Computed values

Sc4BiSbTe2 (P2/m) by r2SCAN+rVV10 → average volume of scandium atoms by Bader partitioning 12.5 Å^3, average volume of bismuth atoms by Bader partitioning 39.4 Å^3, average volume of antimony atoms by Bader partitioning 38.4 Å^3, average volume of tellurium atoms by Bader partitioning 38.6 Å^3
Mg5In4 (P6_3/mcm) by DFT-r2SCAN → average volume of magnesium atoms by Bader partitioning 8.6 Å^3, average volume of indium atoms by Bader partitioning 41.3 Å^3
Ac2FeCrO6 (P4/mmm) by r2SCAN+U → average volume of iron atoms by Bader partitioning 7.0 Å^3, average volume of chromium atoms by Bader partitioning 7.2 Å^3, average volume of actinium atoms by Bader partitioning 19.9 Å^3, average volume of oxygen atoms by Bader partitioning 11.7 Å^3
CaMg6Ag6 (Immm) by DFT-r2SCAN → average volume of calcium atoms by Bader partitioning 15.8 Å^3, average volume of magnesium atoms by Bader partitioning 9.6 Å^3, average volume of silver atoms by Bader partitioning 31.4 Å^3
CaY2Si2S8 (Cc) by DFT-r2SCAN → average volume of calcium atoms by Bader partitioning 14.5 Å^3, average volume of yttrium atoms by Bader partitioning 15.1 Å^3, average volume of silicon atoms by Bader partitioning 5.2 Å^3, average volume of sulfur atoms by Bader partitioning 29.5 Å^3
Hf3ZrO (Cm) by DFT-r2SCAN → average volume of hafnium atoms by Bader partitioning 21.2 Å^3, average volume of zirconium atoms by Bader partitioning 19.6 Å^3, average volume of oxygen atoms by Bader partitioning 9.8 Å^3
wurtzite BP (P63mc) by DFT-r2SCAN → average volume of boron atoms by Bader partitioning 6.5 Å^3, average volume of phosphorus atoms by Bader partitioning 16.9 Å^3
hcp Tl by DFT-r2SCAN → average volume of thallium atoms by Bader partitioning 30.1 Å^3
YRh4Si2 (Pnma) by DFT-r2SCAN → average volume of yttrium atoms by Bader partitioning 12.9 Å^3, average volume of rhodium atoms by Bader partitioning 17.2 Å^3, average volume of silicon atoms by Bader partitioning 10.8 Å^3
BaAgCu2F8 (I-4) by r2SCAN+U → average volume of silver atoms by Bader partitioning 16.0 Å^3, average volume of barium atoms by Bader partitioning 23.4 Å^3, average volume of copper atoms by Bader partitioning 10.1 Å^3, average volume of fluorine atoms by Bader partitioning 12.6 Å^3
Lu(SeO3)Cl (Pnma) by DFT-r2SCAN → average volume of lutetium atoms by Bader partitioning 12.1 Å^3, average volume of selenium atoms by Bader partitioning 16.1 Å^3, average volume of chlorine atoms by Bader partitioning 32.2 Å^3, average volume of oxygen atoms by Bader partitioning 15.4 Å^3
NaMg2TcN4 (Pmn21) by DFT-r2SCAN → average volume of sodium atoms by Bader partitioning 8.5 Å^3, average volume of magnesium atoms by Bader partitioning 5.5 Å^3, average volume of technetium atoms by Bader partitioning 11.9 Å^3, average volume of nitrogen atoms by Bader partitioning 19.2 Å^3